Simulation summary

crystal	case	method	mean bond length from Ga to the ligand's ring N [Å]	mean bond length from Ga to water [Å]	number of hydrogen bonds donated to the outer waters	number of hydrogen bonds accepted from the outer waters
[Ga(C10H8N2)(H2O)4]³⁺ dissolved in water	octahedral, singlet, ligand bound by 2 ring N; ligand, in any protonation state: 2,2′-bipyridine	B3LYP-D4/C-PCM with 12 explicit outer waters	2.067	1.994	8	0.00